Calculated properties

When Ti₄VIn₃ in I4/mmm (+3% uniaxial strain along [100]) is calculated with optB86b-vdW, the computed band gap is 0.00 eV.
When ordered Hf₀.₅Zr₀.₅SeTe in C2/m is calculated with rVV10, the formation energy is -1.03 eV/atom.
We ran DFT (r2SCAN) on Ti₂Rh in I4/mmm (-3% uniaxial strain along [001]) and found that its volume is 15.0 Å³/atom.
When ordered Cd₀.₁₂₅Zn₀.₈₇₅O in P3m1 is calculated with r2SCAN+rVV10, the computed band gap is 0.92 eV.